Computed values

hexagonal NbVN₂ in P-6, no. 174; PBE; density of states within about 0.4 eV of the Fermi level: 0.255 states/eV per atom